Calculated properties

formula; symmetry; case; theory; remark; result
Sc2SrS3O; Cmc21, no. 36; +2.25% equibiaxial strain in (001); r2SCAN; -; "energy relative to the unstrained cell 7.009 meV/atom; mean in-plane stress, positive in tension 2.526 GPa"
8H-silicon carbide; -; shear strain of +1.8% between the [11-20] and [1-100] directions; PET-OMAD-S+D3(BJ) (machine-learned potential); -; "energy relative to the unstrained cell 1.812 meV/atom; shear stress 3.185 GPa"
Ti2ZrAl4O12; R-3, no. 148; -1.5% axial strain in the [11-20] direction; PBEsol; -; "energy relative to the unstrained cell 2.058 meV/atom; uniaxial stress, positive in tension -4.414 GPa"
NiAs-type magnesium telluride; P63/mmc, no. 194; -1% axial strain in the [1-100] direction; MACE-MPA-0+D3(BJ) (machine-learned potential); -; "energy relative to the unstrained cell 0.521 meV/atom; uniaxial stress, positive in tension -0.660 GPa"
Al3Ga3N5P; Pmm2, no. 25; -0.5% axial strain in the [010] direction; PET-OMat-S (machine-learned potential); -; "energy relative to the unstrained cell 0.205 meV/atom; uniaxial stress, positive in tension -1.071 GPa"
Ga3Cu12Ge; Fmm2, no. 42; -0.5% equibiaxial strain in (100); MACE-MPA-0 (machine-learned potential); -; "energy relative to the unstrained cell 0.429 meV/atom; mean in-plane stress, positive in tension -1.098 GPa"
HgZn4S3Se2; Imm2; +2.4% biaxial strain in the (100) plane; PET-OMat-S (machine-learned potential); -; "energy relative to the unstrained cell 9.044 meV/atom; mean in-plane stress, positive in tension 2.577 GPa"
Pt2MoSe5Te; Cm, no. 8; +1.5% axial strain in the [010] direction; rev-vdW-DF2; -; "energy relative to the unstrained cell 1.512 meV/atom; uniaxial stress, positive in tension 1.454 GPa"
Rb2CoF4; I4/mmm; +1% uniaxial strain along [110]; r2SCAN; doubtful; energy relative to the unstrained cell 0.320 meV/atom
C18H4Cl4As4S4; P-1, no. 2; +3% strain along [001], no Poisson relaxation; r2SCAN+D3(BJ); -; "energy relative to the unstrained cell 2.465 meV/atom; uniaxial stress, positive in tension 1.560 GPa"
IrRbCsCl4Br2; I-4m2, no. 119; +2.4% equibiaxial strain in (001); MACE-MPA-0 (machine-learned potential); -; "energy relative to the unstrained cell 1.986 meV/atom; mean in-plane stress, positive in tension 0.385 GPa"
strontium molybdate(IV); Imma, no. 74; shear strain of +4.5% between the [100] and [001] directions; HSE06; -; "energy relative to the unstrained cell 8.738 meV/atom; shear stress 4.766 GPa"
H6SeSBr2; R3m; -1% biaxial strain in the (0001) plane; MACE-MPA-0+D3(BJ) (machine-learned potential); -; "energy relative to the unstrained cell 0.271 meV/atom; mean in-plane stress, positive in tension -0.261 GPa"
delafossite AgInO2; R-3m, no. 166; shear strain of +3.38% between the [1-100] and [11-20] directions; CHGNet 0.3.0 (machine-learned potential); -; "energy relative to the unstrained cell 1.713 meV/atom; shear stress 1.027 GPa"
SnPt6Ta; P4/mmm, no. 123; -4.5% equibiaxial strain in (001); PET-OMat-S (machine-learned potential); -; "energy relative to the unstrained cell 69.43 meV/atom; mean in-plane stress, positive in tension -16.49 GPa"
NiPtCo; P3m1, no. 156; +1.5% equibiaxial strain in (11-20); PET-OMat-S (machine-learned potential); -; "energy relative to the unstrained cell 6.753 meV/atom; mean in-plane stress, positive in tension 5.564 GPa"
HfGeSi2O8; P3, no. 143; +1.6% equibiaxial strain in (0001); PBEsol; -; "energy relative to the unstrained cell 0.698 meV/atom; mean in-plane stress, positive in tension 0.617 GPa"
Zn5Cu4; I4/mmm, no. 139; +1% equibiaxial strain in (001); PET-MAD-S 1.6 (machine-learned potential); doubtful: it relaxed to a cell whose proportions differ from the given one's by over 8%; "energy relative to the unstrained cell 0.504 meV/atom; mean in-plane stress, positive in tension 0.551 GPa"
Li2O; Pnma; -1.5% biaxial strain in the (100) plane; SevenNet-l3i5+D3(BJ) (machine-learned potential); -; "energy relative to the unstrained cell 2.036 meV/atom; mean in-plane stress, positive in tension -3.147 GPa"
gallium(II) sulfide; R-3m, no. 166; -1.2% axial strain in the [11-20] direction; PET-OMAD-S+D3(BJ) (machine-learned potential); -; "energy relative to the unstrained cell 0.986 meV/atom; uniaxial stress, positive in tension -1.276 GPa"
Au4Zr; I4/m, no. 87; +1% equibiaxial strain in (001); MACE-MPA-0 (machine-learned potential); -; "energy relative to the unstrained cell 1.109 meV/atom; mean in-plane stress, positive in tension 0.942 GPa"
PdY8; P-62m, no. 189; (0001) biaxial strain, ε∥ = -2.4%, ε⊥ = 0; MACE-MPA-0 (machine-learned potential); -; "energy relative to the unstrained cell 12.06 meV/atom; mean in-plane stress, positive in tension -2.776 GPa"
Pb4STe3; R-3m, no. 166; +1.5% equibiaxial strain in (0001); r2SCAN; -; "energy relative to the unstrained cell 2.908 meV/atom; mean in-plane stress, positive in tension 0.953 GPa"
C4H20Cl6Ir2O6; P-1; -0.8% biaxial strain in the (001) plane; r2SCAN+D3(BJ)-ATM; -; "energy relative to the unstrained cell 0.135 meV/atom; mean in-plane stress, positive in tension -0.237 GPa"
C2N2S; Pbca; +3% biaxial strain in the (100) plane; rVV10; -; "energy relative to the unstrained cell 2.057 meV/atom; mean in-plane stress, positive in tension 0.619 GPa"
IrUSi; Pnma, no. 62; +1.5% equibiaxial strain in (001); MACE-MPA-0 (machine-learned potential); -; "energy relative to the unstrained cell 3.535 meV/atom; mean in-plane stress, positive in tension 2.013 GPa"
Ni8Pt3Fe; P2/m, no. 10; -1.5% equibiaxial strain in (100); SevenNet-l3i5 (machine-learned potential); -; "energy relative to the unstrained cell 5.036 meV/atom; mean in-plane stress, positive in tension -4.487 GPa"
NbTa3O10; P1, no. 1; +1.5% axial strain in the [100] direction; PBEsol; -; "energy relative to the unstrained cell 1.240 meV/atom; uniaxial stress, positive in tension 2.403 GPa"
Ga2SeS; Cm, no. 8; -2% axial strain in the [100] direction; rev-vdW-DF2; doubtful: it relaxed to a cell whose proportions differ from the given one's by over 8%; "energy relative to the unstrained cell 1.671 meV/atom; uniaxial stress, positive in tension -1.215 GPa"
In4GaAs2Sb3; I-4m2, no. 119; +2% axial strain in the [100] direction; MACE-MPA-0 (machine-learned potential); -; "energy relative to the unstrained cell 2.173 meV/atom; uniaxial stress, positive in tension 1.076 GPa"
BiScS3; R3c, no. 161; +1% equibiaxial strain in (0001); PBEsol; -; "energy relative to the unstrained cell 1.441 meV/atom; mean in-plane stress, positive in tension 1.025 GPa"
LuGa2Al2; I4/mmm; -1% biaxial strain in the (001) plane; r2SCAN; -; "energy relative to the unstrained cell 1.947 meV/atom; mean in-plane stress, positive in tension -1.598 GPa"